Relaxed structures from a DFT study of a C dangling bond (backed by three Si, a C adatom over a second-layer C) near the interface of nitrided SiO2 on the polar faces of 4H-SiC

They can include metastable forms and reference structures, such as a clean host or a free molecule. Learned potentials proposed many of the starting structures, and made any amorphous part.

A reaction's end (C83H3N13O62Si122), relaxed in r2SCAN:
283
Lattice="11.0972 0 0 -0.4268 11.089 0 -0.4669 -0.38 26.8402" pbc="T T T"
C 7.99 0.706 0.548
C 2.031 2.063 0.718
C 3.289 7.288 0.69
C 0.211 7.951 0.683
C 10.134 2.943 0.8
C 6.344 6.517 0.752
N 5.01 1.381 0.926
C 1.22 5.061 0.866
N 8.379 8.79 0.887
N 5.41 9.57 0.867
N 2.455 10.254 0.944
N 10.548 10.975 0.9
N 7.099 3.611 0.974
N 4.198 4.287 0.975
N 9.254 5.827 1.007
Si 9.734 1.139 1.31
Si 5.031 7.855 1.276
Si 1.998 8.554 1.327
Si 10.051 9.292 1.295
Si 7.108 10.012 1.254
Si 1.582 0.328 1.362
Si 6.686 1.906 1.353
Si 3.762 2.592 1.364
Si 0.768 3.336 1.428
Si 8.781 4.139 1.432
Si 5.847 4.78 1.436
Si 2.949 5.517 1.427
Si 8.053 7.079 1.401
Si 4.144 10.762 1.362
Si -0.154 6.253 1.464
C 9.689 1.138 3.216
C 6.715 1.86 3.245
C 4.999 7.776 3.196
C 1.998 8.5 3.227
C 10.131 9.243 3.211
C 7.135 10.033 3.186
C 1.583 0.382 3.253
C 3.718 2.594 3.261
C 0.751 3.337 3.295
C 8.837 4.092 3.301
C 5.861 4.831 3.303
C 2.888 5.566 3.295
C -0.114 6.291 3.317
C 7.985 7.061 3.277
C 4.148 10.737 3.251
Si 8.843 10.491 3.846
Si 6.282 0.144 3.879
Si 3.293 0.872 3.893
Si 0.306 1.608 3.887
Si 8.413 2.357 3.891
Si 5.432 3.092 3.901
Si 2.459 3.832 3.914
Si 10.553 4.565 3.923
Si 7.562 5.332 3.921
Si 4.589 6.067 3.903
Si 1.597 6.79 3.906
Si 9.696 7.543 3.904
Si 6.705 8.302 3.857
Si 3.716 9.009 3.861
Si 0.728 9.742 3.873
C 6.283 0.142 5.782
C 3.296 0.876 5.79
C 0.307 1.611 5.781
C 8.419 2.355 5.786
C 5.438 3.096 5.792
C 2.454 3.837 5.799
C 10.556 4.573 5.803
C 7.564 5.329 5.803
C 4.587 6.067 5.792
C 1.595 6.795 5.797
C 9.696 7.543 5.792
C 6.703 8.288 5.768
C 3.719 9.008 5.77
C 0.735 9.741 5.773
C 8.843 10.486 5.755
Si 1.588 0.374 6.401
Si 9.697 1.115 6.396
Si 6.714 1.863 6.418
Si 3.733 2.602 6.413
Si 0.742 3.339 6.41
Si 8.84 4.089 6.406
Si 5.859 4.828 6.418
Si 2.883 5.566 6.412
Si -0.12 6.309 6.408
Si 7.986 7.056 6.414
Si 5.003 7.789 6.412
Si 2.017 8.518 6.417
Si 10.125 9.265 6.409
Si 7.137 10.004 6.405
Si 4.149 10.732 6.411
C 1.592 0.371 8.288
C 9.698 1.113 8.28
C 6.714 1.867 8.311
C 3.737 2.604 8.295
C 0.742 3.341 8.294
C 8.834 4.096 8.28
C 5.855 4.826 8.307
C 2.886 5.565 8.292
C -0.124 6.316 8.287
C 7.99 7.053 8.308
C 5.004 7.784 8.304
C 2.017 8.518 8.316
C 10.128 9.271 8.306
C 7.138 10.003 8.303
C 4.15 10.731 8.312
Si -0.11 -0.096 8.941
Si 7.997 0.638 8.942
Si 5.004 1.37 8.943
Si 2.039 2.086 8.898
Si 10.099 2.847 8.873
Si 7.138 3.599 8.935
Si 4.152 4.329 8.945
Si 1.172 5.099 8.892
Si 9.275 5.814 8.928
Si 6.281 6.551 8.939
Si 3.301 7.283 8.947
Si 0.303 8.032 8.944
Si 8.422 8.78 8.939
Si 5.434 9.5 8.945
Si 2.442 10.239 8.955
C 10.085 2.853 10.726
C 8.004 0.648 10.849
C 4.998 1.369 10.841
C 2.042 2.075 10.77
C 7.142 3.605 10.83
C 1.171 5.109 10.756
C 9.278 5.816 10.829
C 6.286 6.548 10.834
C 3.298 7.27 10.848
C 0.293 8.035 10.849
C 8.429 8.79 10.835
C 5.435 9.488 10.848
C -0.105 -0.082 10.858
C 4.153 4.325 10.851
C 2.439 10.232 10.873
Si 0.726 3.34 11.172
Si 6.705 1.883 11.447
Si 8.862 4.086 11.445
Si 7.997 7.059 11.435
Si 1.597 0.393 11.502
Si 9.725 1.172 11.464
Si 3.706 2.603 11.477
Si 5.866 4.826 11.476
Si 2.858 5.541 11.483
Si -0.114 6.298 11.47
Si 5.002 7.753 11.489
Si 2.006 8.487 11.477
Si 10.131 9.29 11.483
Si 7.141 10.01 11.466
Si 4.162 10.724 11.467
C 0.702 3.377 12.902
C 6.673 1.898 13.318
C 8.002 7.076 13.298
C 9.72 1.226 13.383
C 3.671 2.603 13.387
C 8.883 4.097 13.368
C 5.893 4.834 13.386
C 2.843 5.493 13.4
C -0.121 6.324 13.408
C 4.993 7.719 13.409
C 2.012 8.429 13.355
C 10.135 9.331 13.399
C 7.151 10.026 13.356
C 4.19 10.689 13.36
C 1.745 0.24 13.476
Si 2.186 3.762 13.931
Si -0.387 4.529 13.906
Si 7.631 5.361 13.929
Si 3.711 8.957 13.939
Si 6.291 0.162 13.961
Si 3.419 0.861 14.019
Si 8.363 2.407 13.951
Si 5.405 3.137 14.001
Si 9.669 7.609 13.965
Si 6.713 8.278 13.977
Si 8.837 10.581 13.985
Si 0.094 2.236 14.15
Si 4.552 5.962 14.053
Si 1.594 6.699 14.07
Si 0.771 9.617 14.079
H 1.067 0.779 14.196
C 0.747 3.601 15.416
O 7.852 5.508 15.546
H 6.713 8.274 15.457
O 3.671 0.941 15.643
O 8.376 2.224 15.589
O 3.498 8.868 15.556
O 8.584 10.77 15.616
N 6.326 0.416 15.702
O 4.542 5.673 15.692
N 9.486 7.787 15.672
N 5.375 3.106 15.761
N 1.634 6.705 15.836
N 0.779 9.347 15.819
Si 7.939 0.775 16.22
Si 5.078 1.466 16.31
Si 2.157 8.325 16.31
Si 8.901 6.36 16.448
Si 4.988 4.494 16.744
O 10.212 5.43 16.726
Si -0.57 8.698 16.718
Si 0.584 6.066 17.125
O 6.089 5.177 17.731
O 8.123 6.866 17.744
O 0.081 7.561 17.676
O 7.918 0.873 17.798
O 3.898 3.915 17.837
O 2.655 8.31 17.826
O 4.918 1.514 17.922
O 9.86 9.626 17.855
Si 6.813 6.371 18.542
O 1.122 5.542 18.597
O 5.85 7.66 18.735
Si 3.97 2.569 18.75
O 0.193 0.664 18.907
O 2.502 1.933 18.94
O 1.958 10.354 19.241
Si 9.994 10.419 19.25
Si 7.597 0.337 19.281
Si 2.426 8.808 19.332
O 5.958 10.342 19.307
Si 1.686 0.701 19.544
Si 5.463 8.851 19.765
O 8.511 10.691 19.756
O 7.411 5.82 19.931
Si 0.655 6.317 19.984
O 3.875 8.822 20.045
O 10.113 6.188 20.087
O 1.393 7.784 20.055
O 7.425 1.673 20.167
O 4.59 2.778 20.221
O -0.401 9.779 20.604
Si 8.782 5.501 20.733
O 8.896 3.872 20.838
O 1.483 0.793 21.165
O 6.188 8.479 21.154
Si 7.905 2.688 21.343
O 1.162 5.628 21.375
Si 5.106 2.593 21.736
Si 0.217 10.653 21.845
O 6.527 3.363 21.887
O 5.421 1.053 22.161
O 8.569 6.102 22.211
O 7.611 10.426 22.174
O 8.642 1.845 22.519
Si 6.611 9.211 22.513
O 10.539 0.082 22.773
O 3.973 3.104 22.753
O 1.245 9.877 22.831
Si 8.979 0.337 23.012
Si 1.283 5.773 22.975
O 5.333 9.809 23.295
O 2.342 6.91 23.43
O 7.35 8.146 23.43
O 1.824 4.368 23.541
Si 7.731 6.591 23.48
Si 5.277 0.233 23.55
O 6.394 5.693 23.66
O -0.101 6.127 23.725
O 3.717 0.204 23.89
Si 3.176 3.657 24.033
Si 2.031 10.339 24.177
O 8.629 0.017 24.58
O 4.584 7.307 24.685
O 6.138 0.884 24.784
O 4.195 4.672 24.775
Si 5.294 5.853 24.823
O 8.633 6.52 24.801
Si 2.985 7.505 24.781
O 2.564 9.037 24.948
O 1.505 0.122 25.142
O 2.644 2.53 25.067
Si 10.127 6.05 25.087
O -0.055 2.152 25.21
O 8.269 2.376 25.354
Si 7.601 0.873 25.514
O 9.994 4.469 25.463
Si 1.423 1.649 25.682
Si 9.738 2.913 25.821
O 2.528 6.681 26.116
O -0.291 7.148 26.113
O 6.128 5.858 26.202
H 0.798 4.688 26.616

A reaction's end (C83H3N13O62Si122), relaxed in r2SCAN:
283
Lattice="11.0972 0 0 -0.4268 11.089 0 -0.4669 -0.38 26.8402" pbc="T T T"
C 7.986 0.701 0.547
C 2.027 2.059 0.715
C 3.286 7.288 0.697
C 0.209 7.948 0.688
C 10.13 2.939 0.798
C 6.341 6.515 0.757
N 5.005 1.377 0.926
C 1.215 5.058 0.866
N 8.375 8.786 0.889
N 5.406 9.566 0.869
N 2.45 10.249 0.944
N 10.544 10.97 0.9
N 7.095 3.607 0.973
N 4.193 4.284 0.975
N 9.25 5.824 1.008
Si 9.729 1.135 1.31
Si 5.028 7.852 1.283
Si 1.994 8.55 1.334
Si 10.046 9.288 1.298
Si 7.104 10.007 1.256
Si 1.577 0.324 1.363
Si 6.681 1.902 1.353
Si 3.758 2.588 1.364
Si 0.764 3.332 1.427
Si 8.777 4.135 1.433
Si 5.842 4.776 1.438
Si 2.945 5.514 1.428
Si 8.049 7.076 1.406
Si 4.139 10.758 1.364
Si -0.158 6.249 1.468
C 9.684 1.133 3.215
C 6.71 1.856 3.245
C 4.994 7.772 3.2
C 1.993 8.497 3.232
C 10.126 9.239 3.212
C 7.129 10.028 3.187
C 1.578 0.378 3.252
C 3.713 2.591 3.261
C 0.746 3.333 3.294
C 8.832 4.087 3.3
C 5.856 4.827 3.304
C 2.883 5.563 3.296
C -0.119 6.287 3.319
C 7.981 7.056 3.281
C 4.143 10.733 3.251
Si 8.838 10.486 3.847
Si 6.277 0.14 3.88
Si 3.288 0.869 3.893
Si 0.3 1.604 3.887
Si 8.407 2.352 3.891
Si 5.427 3.089 3.901
Si 2.454 3.828 3.915
Si 10.548 4.56 3.924
Si 7.557 5.328 3.923
Si 4.584 6.062 3.907
Si 1.592 6.786 3.91
Si 9.691 7.538 3.907
Si 6.7 8.297 3.862
Si 3.711 9.005 3.865
Si 0.722 9.738 3.875
C 6.277 0.137 5.782
C 3.291 0.872 5.788
C 0.301 1.606 5.779
C 8.413 2.35 5.785
C 5.433 3.093 5.79
C 2.448 3.834 5.798
C 10.55 4.568 5.803
C 7.558 5.324 5.804
C 4.581 6.063 5.795
C 1.589 6.79 5.8
C 9.689 7.536 5.794
C 6.696 8.282 5.771
C 3.712 9.003 5.774
C 0.728 9.736 5.774
C 8.837 10.479 5.755
Si 1.582 0.37 6.399
Si 9.691 1.109 6.395
Si 6.708 1.859 6.417
Si 3.728 2.599 6.412
Si 0.737 3.334 6.409
Si 8.834 4.083 6.408
Si 5.853 4.823 6.422
Si 2.877 5.562 6.416
Si -0.127 6.303 6.412
Si 7.98 7.05 6.418
Si 4.995 7.784 6.418
Si 2.009 8.513 6.422
Si 10.118 9.258 6.411
Si 7.129 9.998 6.406
Si 4.142 10.729 6.413
C 1.585 0.365 8.281
C 9.691 1.105 8.275
C 6.707 1.863 8.308
C 3.734 2.603 8.292
C 0.737 3.337 8.291
C 8.829 4.089 8.281
C 5.849 4.822 8.312
C 2.879 5.563 8.296
C -0.132 6.309 8.29
C 7.982 7.046 8.313
C 4.994 7.778 8.311
C 2.007 8.512 8.322
C 10.12 9.261 8.307
C 7.128 9.995 8.302
C 4.141 10.727 8.311
Si -0.115 -0.105 8.936
Si 7.988 0.629 8.936
Si 4.998 1.367 8.941
Si 2.035 2.08 8.89
Si 10.095 2.838 8.87
Si 7.132 3.593 8.938
Si 4.145 4.327 8.95
Si 1.165 5.095 8.893
Si 9.269 5.805 8.934
Si 6.273 6.547 8.946
Si 8.413 8.773 8.942
Si 5.421 9.496 8.948
Si 3.289 7.28 8.958
Si 0.293 8.023 8.953
Si 2.431 10.236 8.956
C 10.088 2.837 10.721
C -0.108 -0.096 10.843
C 7.989 0.635 10.835
C 4.994 1.367 10.838
C 2.046 2.07 10.753
C 7.139 3.599 10.834
C 1.167 5.107 10.756
C 9.273 5.803 10.838
C 6.276 6.546 10.843
C 8.416 8.781 10.837
C 5.415 9.486 10.85
C 4.148 4.33 10.86
C 3.281 7.272 10.867
C 0.281 8.019 10.864
C 2.425 10.231 10.869
Si 0.733 3.336 11.16
Si 9.71 1.145 11.442
Si 6.701 1.874 11.447
Si 8.867 4.066 11.444
Si 7.991 7.049 11.443
Si 1.591 0.396 11.507
Si 3.706 2.601 11.468
Si 5.867 4.824 11.484
Si 2.846 5.542 11.495
Si -0.119 6.278 11.494
Si 4.987 7.753 11.498
Si 1.986 8.497 11.493
Si 10.12 9.282 11.482
Si 7.121 10.001 11.46
Si 4.141 10.728 11.468
C 0.736 3.33 12.885
C 9.727 1.173 13.343
C 6.686 1.886 13.317
C 8 7.06 13.309
C 7.112 10.011 13.349
C 3.69 2.613 13.379
C 8.903 4.052 13.366
C 5.906 4.834 13.4
C 2.827 5.505 13.436
C 4.97 7.725 13.422
C 1.969 8.488 13.38
C 10.114 9.314 13.393
C 4.138 10.714 13.36
C 1.594 0.419 13.501
C -0.126 6.255 13.451
Si 0.36 1.841 13.909
Si 8.408 2.361 13.935
Si 2.215 3.738 13.9
Si -0.372 4.385 13.911
Si 7.664 5.333 13.934
Si 3.686 8.986 13.938
Si 6.257 0.162 13.955
Si 3.336 0.89 14.016
Si 5.424 3.13 13.998
Si 9.678 7.586 13.966
Si 6.7 8.266 13.98
Si 8.806 10.556 13.954
Si 4.554 5.966 14.063
Si 1.569 6.735 14.092
Si 0.719 9.747 14.079
C 0.736 3.302 15.206
H 6.713 8.258 15.461
O 3.64 0.971 15.643
O 8.391 2.193 15.576
O 7.954 5.457 15.55
O 3.49 8.947 15.563
O 8.556 10.74 15.591
N 6.303 0.411 15.701
O 4.554 5.685 15.706
N 9.507 7.781 15.679
N 5.378 3.107 15.761
N 0.738 9.434 15.83
N 1.636 6.801 15.872
Si 7.925 0.756 16.204
Si 5.06 1.467 16.304
H 0.721 3.276 16.296
Si 2.137 8.444 16.304
Si 8.99 6.325 16.442
Si 5.014 4.499 16.741
O 10.361 5.45 16.711
Si -0.62 8.782 16.709
Si 0.615 6.262 17.188
O 6.128 5.173 17.722
O 0.032 7.691 17.735
O 7.92 0.87 17.784
O 3.917 3.936 17.84
O 8.228 6.777 17.765
O 2.596 8.429 17.832
O 9.758 9.695 17.837
O 4.909 1.521 17.921
Si 6.878 6.351 18.532
O 1.164 5.66 18.614
O 5.958 7.677 18.697
O 0.284 0.653 18.833
Si 3.998 2.595 18.762
O 2.516 1.995 18.977
Si 10.011 10.474 19.226
Si 7.623 0.387 19.288
O 6.03 10.342 19.334
Si 2.471 8.858 19.37
O 2.079 10.427 19.386
Si 1.724 0.744 19.578
Si 5.538 8.837 19.75
O 9.005 -0.237 19.803
O 7.436 5.811 19.943
Si 0.685 6.378 20.031
O 3.949 8.777 20.007
O 7.41 1.737 20.147
O 10.143 6.218 20.121
O 1.433 7.839 20.102
O 4.629 2.814 20.225
O -0.376 9.809 20.564
Si 8.806 5.522 20.758
O 8.929 3.894 20.872
O 6.232 8.444 21.149
O 1.414 0.867 21.179
Si 7.92 2.711 21.35
O 1.194 5.651 21.393
Si 5.129 2.618 21.747
Si 0.208 10.672 21.833
O 6.549 3.385 21.915
O 5.437 1.073 22.154
O 8.573 6.142 22.223
O 7.591 10.426 22.165
O 8.654 1.836 22.504
Si 6.603 9.204 22.509
O 10.524 0.038 22.78
O 3.984 3.119 22.756
O 1.263 9.903 22.797
Si 8.969 0.326 23.006
Si 1.293 5.781 22.997
O 5.305 9.807 23.252
O 2.348 6.921 23.444
Si 5.277 0.238 23.533
Si 7.728 6.61 23.496
O 7.335 8.164 23.462
O 1.831 4.372 23.551
O 6.396 5.705 23.666
O -0.099 6.127 23.732
O 3.716 0.228 23.868
Si 3.184 3.661 24.041
Si 2.035 10.357 24.156
O 8.62 0.009 24.573
O 4.59 7.318 24.696
O 6.138 0.867 24.776
O 4.199 4.68 24.783
Si 5.296 5.861 24.83
O 8.635 6.531 24.813
Si 2.992 7.524 24.79
O 2.573 9.059 24.931
O 1.504 0.13 25.124
O 2.648 2.532 25.07
Si 10.126 6.049 25.094
O -0.055 2.156 25.207
O 8.268 2.366 25.348
Si 7.598 0.864 25.513
O 9.983 4.467 25.46
Si 1.422 1.651 25.68
Si 9.733 2.909 25.82
O 2.526 6.702 26.119
O -0.287 7.144 26.118
O 6.132 5.862 26.208
H 0.793 4.684 26.616

A reaction's end (C83H3N13O62Si122), relaxed in r2SCAN:
283
Lattice="11.0972 0 0 -0.4268 11.089 0 -0.4669 -0.38 26.8402" pbc="T T T"
C 7.991 0.7 0.543
C 2.033 2.058 0.713
C 3.292 7.287 0.694
C 0.214 7.947 0.686
C 10.135 2.938 0.796
C 6.347 6.513 0.755
N 5.011 1.377 0.924
C 1.221 5.057 0.864
N 8.38 8.784 0.887
N 5.411 9.565 0.866
N 2.455 10.249 0.941
N 10.549 10.97 0.898
N 7.101 3.607 0.972
N 4.199 4.283 0.973
N 9.256 5.822 1.006
Si 9.735 1.134 1.308
Si 5.033 7.851 1.28
Si 1.999 8.55 1.331
Si 10.052 9.287 1.296
Si 7.109 10.006 1.254
Si 1.582 0.324 1.36
Si 6.687 1.901 1.351
Si 3.763 2.587 1.362
Si 0.769 3.331 1.425
Si 8.783 4.134 1.431
Si 5.848 4.775 1.437
Si 2.95 5.513 1.427
Si 8.055 7.074 1.404
Si 4.144 10.757 1.361
Si -0.152 6.248 1.466
C 1.583 0.378 3.25
C 9.689 1.133 3.213
C 6.715 1.855 3.243
C 4.999 7.771 3.197
C 1.997 8.496 3.229
C 10.131 9.238 3.211
C 7.135 10.028 3.184
C 4.147 10.732 3.248
C 3.717 2.59 3.259
C 0.751 3.332 3.293
C 8.837 4.086 3.299
C 5.861 4.827 3.303
C 2.887 5.562 3.294
C -0.114 6.286 3.317
C 7.986 7.055 3.279
Si 8.843 10.487 3.846
Si 6.282 0.139 3.876
Si 3.292 0.869 3.891
Si 0.305 1.604 3.886
Si 8.413 2.352 3.889
Si 5.431 3.088 3.899
Si 2.458 3.827 3.914
Si 10.553 4.56 3.924
Si 7.563 5.326 3.922
Si 4.588 6.061 3.904
Si 1.596 6.785 3.908
Si 9.696 7.537 3.906
Si 6.705 8.296 3.858
Si 3.716 9.005 3.861
Si 0.727 9.738 3.873
C 6.281 0.136 5.778
C 3.294 0.873 5.786
C 0.305 1.607 5.779
C 8.418 2.35 5.784
C 5.435 3.091 5.789
C 2.451 3.833 5.799
C 10.555 4.568 5.804
C 7.564 5.322 5.804
C 4.584 6.062 5.792
C 1.593 6.79 5.798
C 9.696 7.536 5.794
C 6.701 8.281 5.767
C 3.716 9.003 5.768
C 0.732 9.738 5.773
C 8.842 10.481 5.754
Si 1.586 0.372 6.401
Si 9.696 1.111 6.397
Si 6.712 1.858 6.411
Si 3.729 2.598 6.413
Si 0.741 3.334 6.413
Si 8.841 4.081 6.41
Si 5.856 4.823 6.417
Si 2.878 5.562 6.416
Si -0.12 6.302 6.413
Si 7.985 7.049 6.415
Si 5 7.783 6.411
Si 2.013 8.514 6.417
Si 10.123 9.259 6.409
Si 7.134 9.998 6.402
Si 4.146 10.728 6.407
C 1.589 0.37 8.285
C 9.697 1.108 8.28
C 6.712 1.861 8.3
C 3.732 2.602 8.296
C 0.741 3.336 8.295
C 8.837 4.086 8.287
C 5.852 4.822 8.305
C 2.878 5.562 8.298
C -0.124 6.306 8.294
C 7.987 7.046 8.308
C 4.998 7.778 8.302
C 2.011 8.514 8.315
C 10.124 9.262 8.303
C 7.133 9.996 8.297
C 4.143 10.727 8.303
Si -0.111 -0.104 8.939
Si 7.993 0.631 8.934
Si 5.003 1.365 8.931
Si 2.03 2.084 8.906
Si 10.108 2.838 8.887
Si 7.134 3.592 8.928
Si 4.148 4.329 8.943
Si 1.166 5.084 8.91
Si 9.274 5.807 8.931
Si 6.278 6.548 8.937
Si 3.293 7.282 8.947
Si 0.298 8.025 8.946
Si 8.418 8.774 8.936
Si 5.424 9.497 8.937
Si 2.434 10.238 8.953
C 10.1 2.832 10.748
C -0.105 -0.097 10.845
C 7.996 0.636 10.831
C 5.002 1.364 10.823
C 2.039 2.07 10.779
C 7.137 3.598 10.819
C 1.165 5.082 10.78
C 9.277 5.805 10.834
C 6.281 6.548 10.834
C 8.418 8.783 10.831
C 5.415 9.488 10.837
C 4.152 4.332 10.852
C 3.286 7.277 10.851
C 0.286 8.025 10.854
C 2.425 10.234 10.864
Si 0.729 3.302 11.268
Si 6.707 1.874 11.436
Si 3.718 2.596 11.444
Si 8.859 4.065 11.422
Si 7.994 7.053 11.435
Si 7.119 10.003 11.447
Si 1.587 0.393 11.524
Si 9.719 1.138 11.46
Si 5.869 4.827 11.471
Si 2.853 5.553 11.48
Si -0.112 6.289 11.482
Si 4.993 7.758 11.484
Si 1.993 8.499 11.481
Si 10.121 9.285 11.48
Si 4.141 10.728 11.457
C 0.786 3.531 12.983
C 9.717 1.151 13.345
C 6.696 1.891 13.307
C 3.721 2.603 13.341
C 8.877 4.057 13.33
C 8 7.069 13.303
C 7.094 10.009 13.329
C 4.135 10.722 13.35
C 5.909 4.843 13.389
C 2.877 5.563 13.423
C -0.132 6.328 13.441
C 4.984 7.741 13.406
C 1.983 8.477 13.367
C 10.108 9.327 13.395
C 1.601 0.387 13.486
Si 2.365 3.811 13.811
Si 10.629 4.522 13.815
Si 6.25 0.169 13.943
Si 8.42 2.354 13.93
Si 7.655 5.344 13.92
Si 3.694 8.991 13.927
Si 3.324 0.89 14.004
Si 5.443 3.134 13.985
Si 9.668 7.617 13.967
Si 6.7 8.276 13.969
Si 8.77 10.542 13.951
Si 4.586 6 14.061
Si 1.583 6.744 14.088
Si 0.736 9.717 14.072
Si 0.246 1.429 14.343
C 0.703 3.218 14.537
H 6.711 8.265 15.45
O 7.967 5.448 15.533
H 0.042 0.754 15.645
O 3.618 0.991 15.629
O 8.393 2.181 15.57
O 3.509 8.931 15.553
O 8.471 10.693 15.582
N 6.276 0.424 15.687
N 5.369 3.118 15.745
O 4.582 5.707 15.701
N 9.509 7.775 15.681
N 0.764 9.388 15.817
N 1.662 6.772 15.867
Si 7.898 0.749 16.198
Si 5.04 1.48 16.29
Si 2.161 8.415 16.298
Si 9.01 6.306 16.431
Si 5.02 4.509 16.734
O 10.386 5.421 16.671
Si -0.598 8.761 16.705
Si 0.632 6.231 17.176
O 6.14 5.168 17.717
O 0.04 7.657 17.724
O 7.9 0.869 17.776
O 3.922 3.946 17.832
O 8.257 6.739 17.765
O 2.613 8.408 17.827
O 9.796 9.69 17.826
O 4.902 1.53 17.907
Si 6.896 6.341 18.529
O 1.172 5.64 18.61
O 5.985 7.674 18.688
O 0.291 0.655 18.843
Si 4 2.604 18.757
O 2.525 1.994 18.982
Si 10.024 10.468 19.22
Si 7.625 0.378 19.281
O 6.028 10.338 19.332
Si 2.481 8.848 19.361
O 2.086 10.416 19.369
Si 1.736 0.738 19.577
Si 5.549 8.829 19.743
O 9.007 -0.261 19.778
O 7.443 5.804 19.945
Si 0.693 6.368 20.023
O 3.959 8.761 19.998
O 7.424 1.725 20.148
O 10.152 6.208 20.117
O 1.439 7.83 20.089
O 4.642 2.821 20.216
O -0.37 9.803 20.563
Si 8.816 5.514 20.756
O 8.938 3.886 20.871
O 6.242 8.438 21.143
O 1.437 0.851 21.18
Si 7.93 2.703 21.349
O 1.202 5.649 21.389
Si 5.136 2.617 21.739
Si 0.219 10.663 21.832
O 6.559 3.379 21.911
O 5.439 1.071 22.146
O 8.584 6.135 22.221
O 7.606 10.421 22.157
O 8.662 1.831 22.505
Si 6.615 9.201 22.502
O 3.991 3.119 22.748
O 10.535 0.037 22.776
O 1.268 9.891 22.8
Si 8.98 0.321 23.003
Si 1.301 5.779 22.993
O 5.316 9.806 23.242
O 2.355 6.919 23.441
Si 5.285 0.235 23.525
O 1.838 4.37 23.548
Si 7.737 6.607 23.492
O 7.344 8.16 23.455
O 6.404 5.702 23.663
O -0.091 6.125 23.73
O 3.724 0.22 23.862
Si 3.192 3.659 24.035
Si 2.043 10.351 24.155
O 8.628 0.003 24.57
O 4.597 7.314 24.693
O 6.146 0.864 24.768
O 4.207 4.676 24.779
Si 5.304 5.858 24.827
O 8.642 6.529 24.81
Si 2.999 7.52 24.788
O 2.582 9.055 24.932
O 1.512 0.127 25.122
O 2.655 2.529 25.064
Si 10.133 6.047 25.092
O -0.048 2.154 25.205
O 8.275 2.363 25.345
Si 7.605 0.861 25.508
O 9.989 4.464 25.457
Si 1.43 1.649 25.676
Si 9.74 2.907 25.817
O 2.533 6.697 26.117
O -0.281 7.142 26.116
O 6.138 5.859 26.206
H 0.799 4.683 26.614
